Relaxed structures from a DFT study of the aqueous oxidation of the Ge-Ge bond of Ge(OH)2F-GeH3 (a cluster model of germanium) by H2O2; 3 further explicit waters, multistep oxidation

They can include metastable forms and fragments. Learned potentials proposed many of the starting structures.

The reactants' complex (1 F, 2 Ge, 13 H and 7 O atoms, singlet), relaxed in B3LYP-D4 in a continuum of water:
23
pbc="F F F"
O -0.052 0.821 1.527
Ge -0.965 -0.729 1.417
O -1.611 -0.784 -0.261
F -2.374 -0.262 2.418
Ge 0.075 -2.806 2.16
O -1.711 1.885 -1.041
O -1.568 2.654 0.171
O 0.693 -1.56 -1.658
O 0.675 2.308 -2.144
O 1.874 0.555 -0.407
H 0.74 0.779 0.931
H -1.726 0.138 -0.604
H 1.418 -2.886 1.428
H 0.247 -2.692 3.678
H -0.872 -3.943 1.764
H -0.846 2.068 -1.517
H -1.014 2.057 0.742
H -0.204 -1.356 -1.306
H 0.629 -1.421 -2.615
H 0.969 3.224 -2.024
H 1.232 1.772 -1.529
H 1.565 -0.265 -0.872
H 2.826 0.444 -0.259

The products' complex (1 F, 2 Ge, 13 H and 7 O atoms, singlet), relaxed in B3LYP-D4 in a continuum of water:
23
pbc="F F F"
O -0.036 2.246 0.219
Ge 0.943 1.285 -0.88
O 0.117 0.61 -2.276
F 2.043 2.462 -1.591
Ge 3.358 0.247 1.049
O 1.899 0.054 -0.061
O -1.576 0.566 1.621
O -3.527 0.134 -0.316
O -1.505 -1.389 -1.425
O -0.052 -1.686 0.861
H -0.622 1.656 0.784
H -0.489 -0.141 -2.029
H 4.58 0.354 0.128
H 3.126 1.514 1.882
H 3.331 -1.043 1.874
H -1.01 -1.676 -0.618
H 0.231 -2.491 1.319
H -3.653 0.923 -0.865
H -2.896 -0.43 -0.821
H -1.615 -2.179 -1.976
H -1.074 -0.27 1.512
H 0.768 -1.207 0.602
H -2.342 0.462 1.007

An intermediate (1 F, 2 Ge, 13 H and 7 O atoms, singlet), relaxed in B3LYP-D4 in a continuum of water:
23
pbc="F F F"
O -1.099 0.73 -1.113
Ge -0.44 -0.941 -0.761
O -0.654 -1.458 0.982
F -2.161 -1.672 -1.159
Ge 0.671 -2.282 -2.47
O 1.241 -0.084 -0.074
O 1.902 0.56 -1.184
O -0.659 3.038 0.199
O 0.981 1.687 1.655
O -0.528 0.199 3.118
H -1.994 0.645 -1.479
H -1.46 -1.996 1.044
H 0.374 -1.668 -3.849
H 2.189 -2.32 -2.224
H 0.091 -3.705 -2.405
H 1.147 0.935 0.919
H 2.695 0.008 -1.299
H -0.897 2.221 -0.318
H -1.474 3.308 0.65
H 0.344 2.33 1.182
H 0.42 1.194 2.35
H -0.603 -0.471 2.387
H -0.086 -0.258 3.85

An intermediate (1 F, 2 Ge, 13 H and 7 O atoms, singlet), relaxed in B3LYP-D4 in a continuum of water:
23
pbc="F F F"
O -0.302 0.098 2.356
Ge 0.186 0.901 0.818
O 0.858 -0.951 0.289
F -0.798 2.472 1.283
Ge 2.282 2.059 0.369
O -1.808 1.765 -0.978
O -1.051 0.599 -0.565
O 1.815 -0.923 -2.192
O -2.929 -1.304 0.059
O -0.835 -2.925 0.669
H -0.777 0.733 2.916
H 1.204 -0.981 -0.65
H 3.379 1.023 0.092
H 2.613 2.907 1.606
H 2.04 2.953 -0.856
H -1.786 2.329 -0.171
H 0.224 -1.728 0.415
H 1.2 -0.44 -2.768
H 2.624 -0.386 -2.194
H -2.303 -0.585 -0.198
H -3.426 -1.509 -0.747
H -0.728 -3.637 0.02
H -1.681 -2.469 0.426
